DFT results

When WMoIrCo in Pmmm (+1.2% biaxial strain in the (001) plane) is calculated with DFT (r2SCAN), the longest Co–neighbour distance in the first coordination sphere is 2.720 Å and the relative change in the (001) interplanar spacing is -0.930 %.
We ran DFT (r2SCAN) on orthorhombic CoSi in #62 (+1% uniaxial strain along [010]) and found that its longest Co–neighbour distance in the first coordination sphere is 2.353 Å.
When monoclinic Co2NiAl3 in #12 (-3% biaxial strain in the (001) plane) is calculated with DFT (r2SCAN), the longest Co–neighbour distance in the first coordination sphere is 3.012 Å and the relative change in the (001) interplanar spacing is 3.253 %.
We ran DFT (r2SCAN) on MnCoPtNi in Pmmm (+0.75% biaxial strain in the (001) plane) and found that its longest Co–neighbour distance in the first coordination sphere is 2.674 Å and its relative change in the (001) interplanar spacing is -0.825 %.
We ran DFT (r2SCAN) on orthorhombic Ti2Rh2Co3Ni in #69 (-1.2% uniaxial strain along [001]) and found that its longest Co–neighbour distance in the first coordination sphere is 2.583 Å and its mean transverse normal strain is 0.399 %.